[r2SCAN+rVV10] KNbO3(001) thin-film capacitor (polar tetragonal P4mm phase) with Ir-terminated IrAl(001) electrodes at zero bias (short circuit), 16 cation planes, lower termination NbO2, upper termination KO, CsCl-structured IrAl electrodes epitaxially strained to the film, no intermixing, single domain, P away from the lower interface (remark: not checked against measurements): mean cation–anion relative polar displacement along the plane normal in the bulk = 0.14 Å
[r2SCAN+rVV10] a shorted capacitor of wurtzite Al0.67Sc0.33N (0001) between Mo(110) electrodes, 8 cation planes thick, ordered alloy with zigzag chains of the rarer cation, at -2% biaxial strain, bcc Mo strained to fit the film, abrupt single-domain model (remark: not checked against measurements): mean cation–anion relative polar displacement along the plane normal in the bulk = 0.57 Å
[r2SCAN+rVV10] shorted metal-ferroelectric-metal structure of Pca2_1 ZrO2(001) with N-terminated HfN(111) as top and bottom electrodes, single-domain slab with 8 cation planes, rock-salt-structured HfN strained to match it, abrupt contacts, P = 0 for cubic fluorite (remark: not checked against measurements): mean cation–anion relative polar displacement along the plane normal in the bulk = 0.29 Å